Computed values

Calculations on Cu3Ru2 (space group R-3m) with CHGNet 0.3.0 (machine-learned potential) yield a mean atomic volume of 13.0 A^3/atom. With DFT (PBEsol), we obtain for ScLaO3 (space group P3m1) (P = 16 GPa) a me* of 1.06 m_0. With revPBE+U, we obtain for Hf2LaNaO6 (space group P4/mmm) (P = 12 GPa) a G_Hill of 84.55 GPa, a modulus of elasticity (Hill average) of 223.0 GPa, an elastic tensor component C11 of 377.9 GPa, an elastic tensor component C12 of 89.29 GPa and an elastic tensor component C13 of 128.4 GPa. With r2SCAN meta-GGA, we obtain for a sheet of PbSnCl4 (+4% uniaxial strain along a shortest lattice vector) an electron affinity of 4.30 eV. Calculations on LaIrGe (space group I41md) (-0.8% uniaxial strain along [001]) with DFT (PBEsol) yield a mean atomic volume of 22.1 A^3/atom. With DFT (PBE), we obtain for GeTi3O8 (space group Pmmm) (keeping the GeSn3O8 lattice) a reciprocal of the direction-averaged inverse hole effective mass of 2.106 m_0. Calculations on SnSi4C5 (space group R3m) with GFN1-xTB (tight binding) yield a me* of 0.66 m_0. With DFT (PBE), we obtain for NiMnAs2 (space group P-3m1) ((0001) in-plane biaxial strain of -1.2%) (remark: not the ground state) a mean atomic volume of 14.8 A^3/atom. With DFT (PBE), we obtain for K2Se (space group P6_3/mmc) (P = 0.5 GPa) a lattice constant a of 5.478 Å, a lattice parameter c of 7.375 Å, a calculated density of 2.723 g/cm3, a nearest-neighbor distance averaged over all atoms of 3.329 Å and a mean distance between the K site and its first-shell neighbors of 3.576 Å. Measurements on K2Se (C1 type, Fm-3m) at ambient pressure find a density of 2.251 g/cm³. With DFT (PBEsol), we obtain for Ti3SiO8 (space group R-3) a formation energy of -2.83 eV atom⁻¹. With DFT (PBEsol), we obtain for Sn2PbBaO6 (space group P4/mmm) (ε_[100] = +0.5%, uniaxial) an E_strained − E_unstrained of 0.198 meV per atom and a uniaxial stress σ (positive in tension) of 1.152 GPa. Calculations on LiBGeO4 (space group I-4) with DFT (PBEsol) yield a calculated band gap of 4.63 eV. Calculations on YSc4N5 (space group I4/mmm) with r2SCAN meta-GGA yield a calculated band gap of 0.32 eV. Calculations on LaAlSi (space group I41md) with DFT-LDA yield a formation energy of -0.70 eV atom⁻¹. Calculations on YAlO3 (space group R32) with r2SCAN meta-GGA (remark: doubtful) yield a reciprocal of the direction-averaged inverse hole effective mass of 1.701 m_0. With MACE-MPA-0 (machine-learned potential), we obtain for PbZnS2 (space group P3m1) a mean atomic volume of 26.7 A^3/atom.